First-principles data

We ran r2SCAN + harmonic transition-state theory on a Si dangling bond with three C back bonds near the interface of SiO₂ on 4H-SiC{0001} polar faces (0.8 Å into the 4H-SiC from interface 1, the Si face, (0001), of 4H-SiC against SiO2, total charge 0, reaction: Si-H + HCl → Si-Cl + H2) (remark: one path at one site in one model; only H's modes are counted; no tunnelling; not checked against measurements) and found that its hydrogen/deuterium rate ratio of the forward reaction at 125 °C is 1.4, its hydrogen/deuterium rate ratio of the forward reaction at 400 °C is 1.2, its deuterium kinetic isotope effect (kH/kD) for the backward reaction at 125 °C is 1.1 and its deuterium kinetic isotope effect (kH/kD) for the backward reaction at 400 °C is 1.3.